First-principles data

Task: estimate the HISS result for the N_O defect in anatase O2Ti [I4_1/amd, tetragonal] (net spin moment: 0 μB for charge +7, 1 μB for charge +6) (remark: it has rearranged away from the named sites; the same atoms are lower as another defect; one charge is never the lowest (negative U); an unsure charge correction).
Answer: offset ΔQ of the potential energy curve minima for charge states +7 and +6 4.46 amu^½ Å and maximum atomic displacement between charge states +7 and +6 0.55 Å

Task: estimate the LDA + Kubo-Greenwood on PBEsol geometries result for randomly distributed Ti_Ru substitutional defects in Ru [P6_3/mmc, hexagonal] (c = 3.1/100 per lattice site, no phonons, direction-averaged).
Answer: ρ0 11.0 μΩ·cm and specific residual resistivity of the defects ρ0/c 3.5 μΩ cm per % of sites

Task: estimate the CCSD(T)//ωB97X-D3(BJ) result for the gas-phase dissociation NbCl4(SMe) → NbCl4 + SMe (remark: not checked against measurements; some of this molecule's thresholds have a large triples correction).
Answer: bond cleavage energy at 0 K 2.16 eV

Task: estimate the r2SCAN result for a freestanding 0.62 nm thick membrane with (010) surface orientation, made of Si2Ti [Fddd, orthorhombic] (axes labelled so that a is shortest and c longest, 9-layer slab, both surfaces Si-terminated, cut plane 0.72 Å above the next Ti layer, 4.9 H atoms/nm² in an ordered overlayer on the upper surface, T = 300 K, transport along [100], atomic-sphere projection).
Answer: fraction of the ballistic conductance carried by layer 6 from the top (Si) 2.8 %, fraction of the ballistic conductance carried by layer 7 from the top (Si) 3.4 %, fraction of the ballistic conductance carried by layer 8 from the top (Ti) 33.3 % and fraction of the ballistic conductance carried by layer 9 from the top (Si) 4.4 %

Task: estimate the transition-state theory on RPBE//r2SCAN+rVV10 result for the reaction GaH(g) + H* → GaH2* (insertion in a surface bond) at a surface N atom on H-covered (000-1) surface of AlN (θ_H = 0.75 ML, cell area 1.00 nm²) (remark: not checked against measurements).
Answer: base-10 logarithm of the per-site rate (s⁻¹, per free site) of barrier crossing from the gas at 1 Torr and 1100 °C 1.7, base-10 logarithm of the per-site rate (s⁻¹, per free site) of barrier crossing from the gas at 1 Torr and 1350 °C 2.0, base-10 logarithm of the per-site rate (s⁻¹, per free site) of barrier crossing from the gas at 1 Torr and 1600 °C 2.3, log₁₀ of the first-order rate constant for reaction from the adsorbed state, in s⁻¹, at 1100 °C 9.0, log₁₀ of the first-order rate constant for reaction from the adsorbed state, in s⁻¹, at 1350 °C 9.7 and log₁₀ of the first-order rate constant for reaction from the adsorbed state, in s⁻¹, at 1600 °C 10.2

Task: estimate the optB86b-vdW on r2SCAN geometries result for the Ir_N defect in NTi2 [P4_2/mnm, tetragonal] (element-rich limits at μi = μi(pure element) or where a vacancy formation energy reaches zero, other compounds neglected) (remark: not checked against measurements).
Answer: defect formation energy of dissolved Ir, Ti-rich chemical potentials, bulk Ir reference 2.58 eV and defect formation energy of dissolved Ir, N-rich chemical potentials, bulk Ir reference 6.93 eV

Q: What does r2SCAN give for a suspended 0.79 nm diameter [10-10]-oriented nanowire of Al3Ir [P6_3/mmc, hexagonal] (longitudinal transport at 300 K, one 24-atom Al18Ir6 unit per period, from projections onto atom-centered spheres)?
A: The ballistic conductance projected onto the under-coordinated atoms, normalised to the total is 97.0 %.

Task: estimate the r2SCAN ΔSCF on r2SCAN+rVV10 geometries result for a surface Zn atom (bonded to O and 2 F, and to N of the adsorbate; 0.2 Å below the adsorbate-free surface's top heavy atom) beside intact adsorbed pyridine on wurtzite ZnO(10-10) fluorinated to 11.9 F/nm² (adsorbed at a surface density of 0.75 × 10¹⁴ per cm²) (remark: its lab check passed, but had no case like this; the surface is metastable, as it has a lower form; a bond of the surface opens).
Answer: binding energy offset of the zinc 2p3/2 photoemission peak from the substrate's own peak 0.42 eV, Zn 2p3/2 CLS in the initial-state approximation, relative to the substrate peak -0.26 eV and final-state contribution to the Zn 2p3/2 core-level shift relative to the substrate peak 0.68 eV

Task: estimate the unimolecular rate theory on r2SCAN-D4//PBE0-D3(BJ) result for gaseous Al(iPr-amd)I2 (10 Pa in 100 Pa of N2, iPr-amd: N,N'-diisopropylacetamidinate) (remark: the same calculation in ωB97M-V missed its lab check on main-group rates).
Answer: upper bound on the total one-step unimolecular decomposition rate constant, as log10(k/s⁻¹), at 400 °C -1.8

Task: estimate the r2SCAN on r2SCAN+rVV10 geometries result for the reaction Zn-O + HBr → Zn-Br + H-O of one molecule with one Zn-O bond in vitreous InGaZnO4 (one typical site, d(Zn–O) = 1.98 Å, ∠Zn–O–X = 86°, 109° and 114° to this bond, attacked Zn coordination 4 O, leaving O coordination 3 Zn + 1 In) (remark: the same calculation in r2SCAN+rVV10 missed its lab check on reaction energies; a learned potential made the glass; other bonds change too; the search is unsure in glasses with a metal; the molecule falls apart with no barrier; the attacked bond doesn't fully break; includes a lasting rearrangement of the glass).
Answer: reaction energy ΔE referenced to the isolated molecule and the bare glass, negative if favorable 1.55 eV

Q: What does rev-vdW-DF2 give for an ordered monolayer of the sulfonic acid C6H6O3S (R-SO3H → RSO3* + ½ H2, R = phenyl) on pristine (111) facet of Ag (molecular coverage 4.63 nm⁻², 2 per periodic cell) (remark: this kind of calculation missed its lab check; such tilts were far too large)?
A: The average chain tilt angle with respect to the surface normal is 1 deg.

Q: What does PBEsol give for HfC [Fm-3m] (in tension along [100], other stresses relaxed) (remark: past the first instability in r2SCAN)?
A: The true stress at 25% elongation is 35.2 GPa.